Computed values

Within r2SCAN+rVV10, Cs₃La₂NpTe₆ (C2/m) is found to have a hole effective mass at 5° from the a axis of 1.0 m₀, a m*_h,b of 1.6 m₀ and a m_h at 5° to the (001) plane normal of 5.4 m₀.
ZnMn₂Cl₆ (C2/c) was studied in r2SCAN+U+rVV10, where its hole effective mass at 5° from the normal to the bc plane equals 2.8 m₀, its m*_h,b equals 3.8 m₀ and its valence-band hole effective mass at an angle of 5° to c equals 17 m₀.
RbFe₂AuCl₈ (P1̄) was studied in r2SCAN+U+rVV10, where its effective hole mass 25° away from the [11̄1] direction equals 2.3 m₀, its effective hole mass 12° away from the [111̄] direction equals 6.4 m₀ and its effective hole mass 19° away from the [011] direction equals 23 m₀.
C₁₃H₁₃N₃O₂ (P2₁) was studied in r2SCAN+rVV10, where its m*_h,b equals 1.6 m₀ and its m_h* along a equals 4.8 m₀.
orthorhombic TbCrO₃ was studied in r2SCAN+U, where its m_h* along a equals 3.3 m₀, its m_h* along c equals 3.9 m₀ and its m*_h,b equals 4.1 m₀.
Nd(OH)₂Cl (P2₁/m) was studied in r2SCAN, where its m*_h,b equals 1.2 m₀, its m_h at 19° to the (001) plane normal equals 1.9 m₀ and its hole effective mass at 19° from the a axis equals 2.6 m₀.
Within r2SCAN+rVV10, Ba₂GeO₂Te₂ (P2₁/m) is found to have a m*_h,b of 0.49 m₀ and a valence-band hole effective mass at an angle of 2° to c of 3.2 m₀.
Within r2SCAN+U, LiMn₂TiO₆ (P1) is found to have a hole effective mass m_h* at 24° from the b* axis of 0.56 m₀, an effective hole mass 4° away from the [110] direction of 1.2 m₀ and a valence-band hole effective mass at an angle of 21° to c of 3.5 m₀.
Rb₃Li₂F₅ (I4/mmm) was studied in r2SCAN, where its hole eff. mass (ab plane) equals 2.1 m₀.
LiInThCl₆ (P3̄1c) was studied in r2SCAN+rVV10, where its hole eff. mass (ab plane) equals 1.4 m₀ and its m_h* along c equals 0.75 m₀.
La₄Zr₃O₁₂ (P1̄) was studied in r2SCAN, where its hole effective mass at 32° from the normal to the bc plane equals 2.9 m₀, its hole effective mass at 44° from the a axis equals 7.0 m₀ and its valence-band hole effective mass at an angle of 29° to c equals 14 m₀.
Within r2SCAN+rVV10, KAgY₂Br₈ (P2/m) is found to have an effective hole mass 3° away from the [101] direction of 0.90 m₀, a hole effective mass along [101̄] of 32 m₀ and a m*_h,b of 35 m₀.
AgSbF₄ (I4₁md) was studied in r2SCAN, where its hole eff. mass (ab plane) equals 0.47 m₀ and its m_h* along c equals 3.7 m₀.
SrPbAc₂O₆ (R3) was studied in r2SCAN, where its hole eff. mass (ab plane) equals 2.2 m₀ and its m_h* along c equals 4.8 m₀.
TlDyIn₂Cl₆ (R3) was studied in r2SCAN+rVV10, where its hole eff. mass (ab plane) equals 3.9 m₀ and its m_h* along c equals 2.1 m₀.
Within r2SCAN, Mg4VN4 (P-1) is found to have an effective hole mass 21° away from the [11̄0] direction of 2.3 m₀, an effective hole mass 21° away from the [110] direction of 3.4 m₀ and a valence-band hole effective mass at an angle of 8° to c of 7.8 m₀.
C₃₄H₂₈O₁₆ (P1̄) was studied in r2SCAN+rVV10, where its m_h* along a equals 9.5 m₀.
Within r2SCAN, Rb3Y2ScO6 (C2/m) is found to have a hole effective mass at 6° from the a axis of 2.0 m₀, a m*_h,b of 2.4 m₀ and a m_h at 6° to the (001) plane normal of 2.9 m₀.
KMgCo2Cl8 (P-1) was studied in r2SCAN+U+rVV10, where its hole mass m_h at 18° off the b-axis equals 3.0 m₀, its effective hole mass 8° away from the [011̄] direction equals 11 m₀ and its hole effective mass at 8° from the normal to the bc plane equals 16 m₀.
Within r2SCAN+rVV10, BiCuSnSe3 (P21/m) is found to have a m*_h,b of 0.15 m₀, a hole effective mass at 3° from the normal to the bc plane of 0.93 m₀ and a valence-band hole effective mass at an angle of 3° to c of 3.6 m₀.
Ba₂NiF₆ (P3̄m1) was studied in r2SCAN+U, where its hole eff. mass (ab plane) equals 15 m₀.
Na3LiZr3Se8 (R-3m) was studied in r2SCAN, where its hole eff. mass (ab plane) equals 0.75 m₀ and its m_h* along c equals 2.3 m₀.
Cs2FeCrS4 (Fddd) was studied in r2SCAN+rVV10, where its m_h* along a equals 1.2 m₀.
Within r2SCAN, ZnC₄O₄·2H₂O (C2/c) is found to have a m_h at 4° to the (001) plane normal of 4.9 m₀, a m*_h,b of 9.8 m₀ and a hole effective mass at 4° from the a axis of 11 m₀.